Relaxed structures from a DFT study of Ru(Me-amd) adsorbed on Ru(10-15) precovered with 13.3 O per nm²

They can include metastable forms and reference structures, such as a clean host or a free molecule. Learned potentials proposed many of the starting structures, and made any amorphous part.

A slab (C4H9N2O18Ru81), relaxed in rev-vdW-DF2 with the first 40 atoms held:
114
Lattice="12.5651 0 0 -1.1695 10.7792 0 0 0 27.5" pbc="T T F"
Ru 6.883 0.747 6
Ru 6.591 3.442 6
Ru 6.299 6.136 6
Ru 6.006 8.831 6
Ru 0.308 0.034 6.134
Ru 0.016 2.728 6.134
Ru -0.276 5.423 6.134
Ru -0.569 8.118 6.134
Ru 4.544 1.856 6.803
Ru 4.252 4.551 6.803
Ru 3.96 7.246 6.803
Ru 3.667 9.941 6.803
Ru 10.535 1.143 6.937
Ru 10.242 3.838 6.937
Ru 9.95 6.533 6.937
Ru 9.657 9.227 6.937
Ru 2.498 0.271 7.607
Ru 2.205 2.966 7.607
Ru 1.913 5.661 7.607
Ru 1.621 8.355 7.607
Ru 8.196 2.252 7.741
Ru 7.903 4.947 7.741
Ru 7.611 7.642 7.741
Ru 7.318 10.337 7.741
Ru 0.159 1.381 8.41
Ru -0.134 4.075 8.41
Ru -0.426 6.77 8.41
Ru -0.718 9.465 8.41
Ru 6.149 0.667 8.544
Ru 5.857 3.362 8.544
Ru 5.564 6.057 8.544
Ru 5.272 8.752 8.544
Ru 10.385 2.49 9.214
Ru 10.092 5.185 9.214
Ru 9.8 7.88 9.214
Ru 9.508 10.574 9.214
Ru 3.81 1.777 9.348
Ru 3.518 4.471 9.348
Ru 3.225 7.166 9.348
Ru 2.933 9.861 9.348
Ru 8.348 0.904 10.03
Ru 8.054 3.621 10.01
Ru 7.763 6.309 9.992
Ru 7.473 8.991 9.993
Ru 1.762 0.184 10.128
Ru 1.467 2.899 10.113
Ru 1.177 5.556 10.098
Ru 0.893 8.289 10.132
Ru 5.961 2.008 10.835
Ru 5.662 4.714 10.822
Ru 5.141 10.094 10.791
Ru 11.703 3.954 10.917
Ru 11.413 6.709 10.948
Ru 5.371 7.415 10.864
Ru 11.971 1.321 10.954
Ru 11.131 9.357 10.965
Ru 4.021 0.451 11.618
Ru 3.14 8.495 11.611
Ru 9.638 2.415 11.679
Ru 3.695 3.095 11.659
Ru 3.389 5.826 11.655
Ru 9.387 5.136 11.787
Ru 9.088 7.805 11.771
Ru 8.792 10.581 11.82
Ru 1.556 1.407 12.382
Ru 1.262 4.17 12.414
Ru 1 6.969 12.377
Ru 7.312 3.483 12.55
Ru 6.956 6.244 12.521
Ru 7.638 0.934 12.601
Ru 6.663 8.944 12.551
Ru 0.61 9.515 12.605
O 2.571 9.816 13.041
O 8.519 9.109 13.137
Ru 11.568 5.33 13.172
O 8.781 6.456 13.203
Ru 12.229 0.001 13.253
O 2.527 2.878 13.271
O 2.227 5.708 13.273
Ru 11.369 7.856 13.302
Ru 5.28 1.936 13.403
Ru 4.755 7.35 13.43
Ru 11.626 2.482 13.524
Ru 5.016 4.628 13.465
Ru 4.496 10.05 13.498
O 10.483 0.783 13.6
O 1.503 0.181 13.982
Ru 9.447 3.693 13.959
O 6.907 4.864 13.979
O 0.684 8.089 14.018
O 6.387 10.289 14.009
O 8.03 2.336 14.062
O 0.17 4.026 14.088
O 10.686 9.297 14.405
O 10.964 6.423 14.598
O 4.714 3.229 14.71
O 4.512 5.983 14.729
O 5.138 0.63 14.773
O 4.36 8.593 14.786
H 1.185 1.915 15.586
N 11.685 2.282 15.637
N 9.931 3.745 15.856
H 8.542 5.305 15.918
H 0.204 0.537 16.134
C 0.305 1.632 16.183
C 10.903 3.003 16.42
C 9.119 4.688 16.622
H 0.503 1.931 17.218
H 9.749 5.369 17.213
H 8.4 4.162 17.27
C 11.069 3.021 17.917
H 11.895 3.69 18.207
H 11.292 2.017 18.294
H 10.156 3.375 18.405

A slab (C4H9N2O18Ru81), relaxed in rev-vdW-DF2 with the first 40 atoms held:
114
Lattice="12.5651 0 0 -1.1695 10.7792 0 0 0 27.5" pbc="T T F"
Ru 6.883 0.747 6
Ru 6.591 3.442 6
Ru 6.299 6.136 6
Ru 6.006 8.831 6
Ru 0.308 0.034 6.134
Ru 0.016 2.728 6.134
Ru -0.276 5.423 6.134
Ru -0.569 8.118 6.134
Ru 4.544 1.856 6.803
Ru 4.252 4.551 6.803
Ru 3.96 7.246 6.803
Ru 3.667 9.941 6.803
Ru 10.535 1.143 6.937
Ru 10.242 3.838 6.937
Ru 9.95 6.533 6.937
Ru 9.657 9.227 6.937
Ru 2.498 0.271 7.607
Ru 2.205 2.966 7.607
Ru 1.913 5.661 7.607
Ru 1.621 8.355 7.607
Ru 8.196 2.252 7.741
Ru 7.903 4.947 7.741
Ru 7.611 7.642 7.741
Ru 7.318 10.337 7.741
Ru 0.159 1.381 8.41
Ru -0.134 4.075 8.41
Ru -0.426 6.77 8.41
Ru -0.718 9.465 8.41
Ru 6.149 0.667 8.544
Ru 5.857 3.362 8.544
Ru 5.564 6.057 8.544
Ru 5.272 8.752 8.544
Ru 10.385 2.49 9.214
Ru 10.092 5.185 9.214
Ru 9.8 7.88 9.214
Ru 9.508 10.574 9.214
Ru 3.81 1.777 9.348
Ru 3.518 4.471 9.348
Ru 3.225 7.166 9.348
Ru 2.933 9.861 9.348
Ru 8.36 0.919 9.994
Ru 8.059 3.6 9.968
Ru 7.777 6.284 9.993
Ru 7.457 8.987 10.008
Ru 1.757 0.172 10.128
Ru 1.461 2.914 10.119
Ru 1.177 5.557 10.13
Ru 0.884 8.303 10.133
Ru 5.967 2.018 10.826
Ru 5.694 4.701 10.834
Ru 5.352 7.414 10.849
Ru 5.094 10.086 10.812
Ru 11.996 1.312 10.938
Ru 11.69 3.998 10.897
Ru 11.41 6.685 10.936
Ru 11.089 9.382 10.882
Ru 3.68 3.132 11.648
Ru 3.373 5.827 11.633
Ru 3.96 0.407 11.654
Ru 3.121 8.524 11.692
Ru 9.693 2.431 11.782
Ru 9.395 5.098 11.789
Ru 9.131 7.787 11.764
Ru 8.836 10.518 11.77
Ru 1.59 1.556 12.367
Ru 0.995 6.938 12.365
Ru 7.583 0.823 12.536
Ru 1.218 4.214 12.529
Ru 6.979 6.226 12.547
Ru 0.571 9.607 12.464
Ru 7.243 3.502 12.589
Ru 6.763 8.9 12.673
Ru 12.17 0.077 13.211
O 9.429 1.058 13.186
Ru 11.913 2.578 13.232
O 9.132 3.722 13.223
Ru 11.605 5.433 13.232
O 8.831 6.383 13.191
Ru 11.313 7.933 13.209
O 8.703 9.115 13.193
Ru 5.369 2.033 13.346
O 2.601 2.985 13.338
O 2.264 5.746 13.291
O 2.864 0.268 13.36
Ru 5.105 4.561 13.375
O 1.986 8.455 13.385
Ru 4.523 10.069 13.4
Ru 4.74 7.287 13.45
O 6.604 7.455 14.077
O 6.362 10.313 14.058
O -0.488 9.492 14.221
O 0.157 4.112 14.266
O 6.356 3.381 14.446
O 11.947 1.297 14.674
O 4.554 5.779 14.671
O 11.358 6.686 14.672
O 5.051 0.647 14.758
O 4.17 8.707 14.812
Ru 2.539 9.874 14.935
H 2.639 2.083 15.79
H 2.292 6.789 15.958
N 2.475 0.046 16.184
H 0.526 6.881 16.192
N 1.545 8.714 16.221
H 1.029 1.555 16.334
C 2.114 1.411 16.481
C 1.496 7.3 16.514
C 0.9 9.719 16.822
H 2.389 1.682 17.514
H 1.643 7.112 17.59
H -1.042 10.086 17.59
C -0.09 9.647 17.927
H -0.27 8.608 18.227
H 0.251 10.222 18.802

A slab (C4H9N2O18Ru81), relaxed in rev-vdW-DF2 with the first 40 atoms held:
114
Lattice="12.5651 0 0 -1.1695 10.7792 0 0 0 27.5" pbc="T T F"
Ru 6.883 0.747 6
Ru 6.591 3.442 6
Ru 6.299 6.136 6
Ru 6.006 8.831 6
Ru 0.308 0.034 6.134
Ru 0.016 2.728 6.134
Ru -0.276 5.423 6.134
Ru -0.569 8.118 6.134
Ru 4.544 1.856 6.803
Ru 4.252 4.551 6.803
Ru 3.96 7.246 6.803
Ru 3.667 9.941 6.803
Ru 10.535 1.143 6.937
Ru 10.242 3.838 6.937
Ru 9.95 6.533 6.937
Ru 9.657 9.227 6.937
Ru 2.498 0.271 7.607
Ru 2.205 2.966 7.607
Ru 1.913 5.661 7.607
Ru 1.621 8.355 7.607
Ru 8.196 2.252 7.741
Ru 7.903 4.947 7.741
Ru 7.611 7.642 7.741
Ru 7.318 10.337 7.741
Ru 0.159 1.381 8.41
Ru -0.134 4.075 8.41
Ru -0.426 6.77 8.41
Ru -0.718 9.465 8.41
Ru 6.149 0.667 8.544
Ru 5.857 3.362 8.544
Ru 5.564 6.057 8.544
Ru 5.272 8.752 8.544
Ru 10.385 2.49 9.214
Ru 10.092 5.185 9.214
Ru 9.8 7.88 9.214
Ru 9.508 10.574 9.214
Ru 3.81 1.777 9.348
Ru 3.518 4.471 9.348
Ru 3.225 7.166 9.348
Ru 2.933 9.861 9.348
Ru 8.347 0.9 10.029
Ru 8.028 3.601 9.984
Ru 7.779 6.293 10.016
Ru 7.465 8.995 10.003
Ru 1.761 0.179 10.131
Ru 1.466 2.9 10.105
Ru 1.181 5.565 10.098
Ru 0.899 8.294 10.135
Ru 5.968 1.996 10.823
Ru 5.679 4.724 10.822
Ru 5.382 7.404 10.833
Ru 5.149 10.093 10.811
Ru 11.709 3.972 10.934
Ru 11.969 1.326 10.952
Ru 11.377 6.671 10.961
Ru 11.14 9.37 10.968
Ru 4.011 0.48 11.605
Ru 3.174 8.468 11.611
Ru 9.648 2.397 11.679
Ru 3.692 3.09 11.659
Ru 9.378 5.152 11.688
Ru 3.409 5.869 11.679
Ru 9.082 7.769 11.717
Ru 8.791 10.575 11.818
Ru 1.553 1.422 12.376
Ru 1.31 4.223 12.384
Ru 0.956 6.989 12.381
Ru 7.634 0.928 12.585
Ru 7.281 3.53 12.586
Ru 7.102 6.135 12.561
Ru 6.733 8.925 12.568
Ru 0.602 9.543 12.625
O 2.57 9.807 12.98
O 8.611 9.066 13.118
Ru 12.226 0.022 13.262
O 2.508 2.882 13.273
Ru 11.422 5.369 13.305
O 2.21 5.777 13.281
Ru 11.319 7.918 13.251
Ru 5.3 1.943 13.398
Ru 5.01 4.601 13.38
Ru 11.611 2.519 13.483
Ru 4.717 7.29 13.526
Ru 4.476 10.035 13.53
O 10.473 0.813 13.596
Ru 9.395 3.742 13.87
O 6.614 7.469 13.942
O 1.503 0.216 13.994
O 0.129 4.106 14.001
O 0.656 8.106 14.024
O 6.373 10.295 13.992
O 7.938 2.297 14.051
O 7.655 4.891 14.051
O 10.543 6.531 14.447
O 10.704 9.349 14.436
O 4.779 3.245 14.705
O 4.453 5.834 14.733
O 5.095 0.644 14.765
O 4.139 8.585 14.773
H 1.174 2.158 15.435
N 11.65 2.345 15.548
N 9.686 3.527 15.862
C 0.359 1.912 16.126
H 8.029 4.753 16.228
H 0.378 0.821 16.286
C 10.687 2.792 16.354
C 8.609 3.98 16.742
H 7.924 3.149 16.985
H 0.569 2.432 17.071
H 9.011 4.409 17.671
C 10.722 2.465 17.825
H 11.352 1.593 18.021
H 9.708 2.244 18.18
H 11.104 3.315 18.412

A slab (C4H9N2O18Ru81), relaxed in rev-vdW-DF2 with the first 40 atoms held:
114
Lattice="12.5651 0 0 -1.1695 10.7792 0 0 0 27.5" pbc="T T F"
Ru 6.883 0.747 6
Ru 6.591 3.442 6
Ru 6.299 6.136 6
Ru 6.006 8.831 6
Ru 0.308 0.034 6.134
Ru 0.016 2.728 6.134
Ru -0.276 5.423 6.134
Ru -0.569 8.118 6.134
Ru 4.544 1.856 6.803
Ru 4.252 4.551 6.803
Ru 3.96 7.246 6.803
Ru 3.667 9.941 6.803
Ru 10.535 1.143 6.937
Ru 10.242 3.838 6.937
Ru 9.95 6.533 6.937
Ru 9.657 9.227 6.937
Ru 2.498 0.271 7.607
Ru 2.205 2.966 7.607
Ru 1.913 5.661 7.607
Ru 1.621 8.355 7.607
Ru 8.196 2.252 7.741
Ru 7.903 4.947 7.741
Ru 7.611 7.642 7.741
Ru 7.318 10.337 7.741
Ru 0.159 1.381 8.41
Ru -0.134 4.075 8.41
Ru -0.426 6.77 8.41
Ru -0.718 9.465 8.41
Ru 6.149 0.667 8.544
Ru 5.857 3.362 8.544
Ru 5.564 6.057 8.544
Ru 5.272 8.752 8.544
Ru 10.385 2.49 9.214
Ru 10.092 5.185 9.214
Ru 9.8 7.88 9.214
Ru 9.508 10.574 9.214
Ru 3.81 1.777 9.348
Ru 3.518 4.471 9.348
Ru 3.225 7.166 9.348
Ru 2.933 9.861 9.348
Ru 8.359 0.894 9.987
Ru 8.051 3.592 9.995
Ru 7.782 6.309 10.027
Ru 7.477 8.985 9.972
Ru 1.757 0.163 10.11
Ru 1.46 2.917 10.115
Ru 1.174 5.572 10.141
Ru 0.879 8.291 10.146
Ru 5.94 2.018 10.837
Ru 5.66 4.703 10.823
Ru 5.403 7.392 10.836
Ru 5.099 10.085 10.825
Ru 11.996 1.299 10.919
Ru 11.693 4.017 10.919
Ru 11.108 9.37 10.91
Ru 11.375 6.675 10.966
Ru 3.983 0.444 11.639
Ru 3.399 5.8 11.641
Ru 3.11 8.516 11.646
Ru 3.714 3.135 11.65
Ru 9.713 2.372 11.754
Ru 9.388 5.131 11.761
Ru 9.098 7.761 11.82
Ru 8.81 10.516 11.759
Ru 1.592 1.536 12.346
Ru 7.563 0.817 12.528
Ru 1.238 4.212 12.479
Ru 1.002 6.94 12.483
Ru 0.692 9.678 12.498
Ru 7.304 3.503 12.568
Ru 7.1 6.248 12.57
Ru 6.638 8.887 12.564
O 9.206 3.706 13.132
Ru 12.189 0.054 13.193
O 9.405 0.986 13.21
Ru 11.918 2.547 13.204
Ru 11.271 8.038 13.248
O 8.529 9.127 13.159
O 2.896 0.394 13.314
O 2.564 2.978 13.279
Ru 11.558 5.378 13.321
O 2.328 5.683 13.294
O 2.046 8.44 13.319
Ru 4.816 7.401 13.371
Ru 4.535 9.964 13.367
Ru 5.298 1.918 13.506
Ru 4.991 4.663 13.496
O 6.859 4.875 13.95
O 7.167 2.092 14.018
O 0.197 4.052 14.209
O -0.043 6.851 14.232
O -0.434 9.514 14.215
Ru 9.225 6.633 14.26
O 5.793 8.809 14.456
O 11.937 1.281 14.649
O 5.231 0.374 14.719
O 4.687 3.243 14.736
O 4.61 6.141 14.73
O 10.359 5.313 14.833
H 9.893 9.711 15.498
H 8.147 10.058 15.478
N 8.669 8.013 15.591
N 8.059 5.98 15.941
C 8.924 9.401 15.904
H 8.128 3.907 16.014
C 7.976 7.184 16.428
H 6.57 4.598 16.521
C 7.663 4.737 16.561
H 8.956 9.546 16.995
H 6.578 8.456 17.395
H 8.004 4.697 17.608
C 7.247 7.62 17.65
H 6.646 6.796 18.05
H 7.943 7.966 18.429

A slab (C4H9N2O18Ru81), relaxed in rev-vdW-DF2 with the first 40 atoms held:
114
Lattice="12.5651 0 0 -1.1695 10.7792 0 0 0 27.5" pbc="T T F"
Ru 6.883 0.747 6
Ru 6.591 3.442 6
Ru 6.299 6.136 6
Ru 6.006 8.831 6
Ru 0.308 0.034 6.134
Ru 0.016 2.728 6.134
Ru -0.276 5.423 6.134
Ru -0.569 8.118 6.134
Ru 4.544 1.856 6.803
Ru 4.252 4.551 6.803
Ru 3.96 7.246 6.803
Ru 3.667 9.941 6.803
Ru 10.535 1.143 6.937
Ru 10.242 3.838 6.937
Ru 9.95 6.533 6.937
Ru 9.657 9.227 6.937
Ru 2.498 0.271 7.607
Ru 2.205 2.966 7.607
Ru 1.913 5.661 7.607
Ru 1.621 8.355 7.607
Ru 8.196 2.252 7.741
Ru 7.903 4.947 7.741
Ru 7.611 7.642 7.741
Ru 7.318 10.337 7.741
Ru 0.159 1.381 8.41
Ru -0.134 4.075 8.41
Ru -0.426 6.77 8.41
Ru -0.718 9.465 8.41
Ru 6.149 0.667 8.544
Ru 5.857 3.362 8.544
Ru 5.564 6.057 8.544
Ru 5.272 8.752 8.544
Ru 10.385 2.49 9.214
Ru 10.092 5.185 9.214
Ru 9.8 7.88 9.214
Ru 9.508 10.574 9.214
Ru 3.81 1.777 9.348
Ru 3.518 4.471 9.348
Ru 3.225 7.166 9.348
Ru 2.933 9.861 9.348
Ru 8.363 0.913 9.998
Ru 8.05 3.588 9.965
Ru 7.777 6.279 10.021
Ru 7.442 8.996 9.996
Ru 1.759 0.168 10.122
Ru 1.454 2.912 10.116
Ru 1.172 5.547 10.122
Ru 0.884 8.305 10.125
Ru 5.973 2.021 10.835
Ru 5.683 4.693 10.826
Ru 5.073 10.081 10.84
Ru 12.004 1.314 10.949
Ru 11.703 4.021 10.921
Ru 5.362 7.411 10.866
Ru 11.109 9.38 10.892
Ru 11.391 6.703 10.955
Ru 3.681 3.139 11.65
Ru 3.391 5.827 11.639
Ru 3.969 0.399 11.651
Ru 9.423 5.033 11.73
Ru 9.122 7.838 11.682
Ru 3.117 8.527 11.674
Ru 9.682 2.413 11.794
Ru 8.845 10.502 11.775
Ru 1.603 1.555 12.376
Ru 0.989 6.923 12.372
Ru 7.565 0.801 12.545
Ru 1.23 4.205 12.527
Ru 0.618 9.609 12.502
Ru 7.228 3.514 12.587
Ru 6.903 6.241 12.578
Ru 6.701 8.878 12.671
O 8.816 6.368 13.052
Ru 12.195 0.066 13.225
O 9.414 1.026 13.19
Ru 11.918 2.556 13.24
O 9.13 3.714 13.228
Ru 11.574 5.439 13.215
Ru 11.288 7.963 13.229
O 2.852 0.322 13.298
O 2.614 2.992 13.346
O 2.269 5.722 13.29
O 1.956 8.378 13.296
O 8.66 9.062 13.26
Ru 5.38 2.006 13.362
Ru 5.101 4.594 13.367
Ru 4.734 7.346 13.426
Ru 4.454 10.045 13.472
O 6.313 10.284 14.081
O 0.118 4.165 14.24
O -0.446 9.479 14.24
O 7.063 7.441 14.296
O 6.345 3.421 14.458
O 5.143 0.727 14.694
O 11.941 1.299 14.684
O 4.658 5.836 14.688
O 4.174 8.614 14.734
O 10.864 6.749 14.754
Ru 9.021 7.49 14.771
H 7.427 4.708 16.064
H 9.165 4.352 16.202
H 9.546 10.464 16.299
N 8.67 6.362 16.404
N 8.886 8.487 16.441
H 7.776 10.271 16.398
C 8.351 4.976 16.604
C 8.741 9.884 16.773
C 8.541 7.412 17.197
H 8.219 4.75 17.672
H 8.788 10.034 17.863
C 8.056 7.446 18.604
H 7.031 7.849 18.635
H 8.046 6.442 19.043
H 8.694 8.097 19.217

A slab (O18Ru80), relaxed in rev-vdW-DF2 with the first 40 atoms held:
98
Lattice="12.5651 0 0 -1.1695 10.7792 0 0 0 27.5" pbc="T T F"
Ru 6.883 0.747 6
Ru 6.591 3.442 6
Ru 6.299 6.136 6
Ru 6.006 8.831 6
Ru 0.308 0.034 6.134
Ru 0.016 2.728 6.134
Ru -0.276 5.423 6.134
Ru -0.569 8.118 6.134
Ru 4.544 1.856 6.803
Ru 4.252 4.551 6.803
Ru 3.96 7.246 6.803
Ru 3.667 9.941 6.803
Ru 10.535 1.143 6.937
Ru 10.242 3.838 6.937
Ru 9.95 6.533 6.937
Ru 9.657 9.227 6.937
Ru 2.498 0.271 7.607
Ru 2.205 2.966 7.607
Ru 1.913 5.661 7.607
Ru 1.621 8.355 7.607
Ru 8.196 2.252 7.741
Ru 7.903 4.947 7.741
Ru 7.611 7.642 7.741
Ru 7.318 10.337 7.741
Ru 0.159 1.381 8.41
Ru -0.134 4.075 8.41
Ru -0.426 6.77 8.41
Ru -0.718 9.465 8.41
Ru 6.149 0.667 8.544
Ru 5.857 3.362 8.544
Ru 5.564 6.057 8.544
Ru 5.272 8.752 8.544
Ru 10.385 2.49 9.214
Ru 10.092 5.185 9.214
Ru 9.8 7.88 9.214
Ru 9.508 10.574 9.214
Ru 3.81 1.777 9.348
Ru 3.518 4.471 9.348
Ru 3.225 7.166 9.348
Ru 2.933 9.861 9.348
Ru 8.362 0.891 9.989
Ru 8.051 3.584 10.005
Ru 7.779 6.316 10
Ru 7.49 8.982 9.988
Ru 1.754 0.159 10.112
Ru 1.462 2.917 10.119
Ru 0.871 8.279 10.148
Ru 1.171 5.578 10.154
Ru 5.942 2.038 10.849
Ru 5.664 4.693 10.841
Ru 5.387 7.418 10.813
Ru 5.103 10.081 10.826
Ru 11.996 1.295 10.924
Ru 11.687 4.016 10.909
Ru 11.367 6.686 10.918
Ru 11.117 9.377 10.912
Ru 3.99 0.455 11.636
Ru 3.096 8.521 11.642
Ru 3.717 3.142 11.67
Ru 9.358 5.107 11.689
Ru 3.386 5.803 11.653
Ru 9.714 2.379 11.771
Ru 9.099 7.744 11.823
Ru 8.809 10.491 11.788
Ru 1.595 1.541 12.344
Ru 7.572 0.824 12.53
Ru 1.232 4.224 12.47
Ru 6.994 6.194 12.464
Ru 0.709 9.686 12.492
Ru 7.341 3.539 12.626
Ru 0.983 6.947 12.561
Ru 6.646 8.877 12.573
Ru 12.195 0.075 13.218
O 9.414 0.985 13.212
Ru 11.905 2.551 13.184
O 9.27 3.772 13.168
Ru 11.454 5.459 13.249
O 8.527 9.066 13.198
O 2.906 0.408 13.312
O 2.543 2.99 13.29
O 2.31 5.681 13.306
Ru 11.27 8.087 13.282
O 2.054 8.442 13.331
Ru 4.798 7.404 13.356
Ru 4.541 9.965 13.364
Ru 5.314 1.921 13.514
Ru 5.042 4.665 13.504
O 9.895 6.745 13.597
O 7.181 2.094 14.026
O 6.938 4.971 13.996
O 0.044 4.176 14.135
O -0.403 9.519 14.204
O -0.081 6.84 14.307
O 5.786 8.798 14.438
O 5.227 0.376 14.708
O 11.999 1.322 14.654
O 4.692 3.245 14.727
O 4.582 6.138 14.699
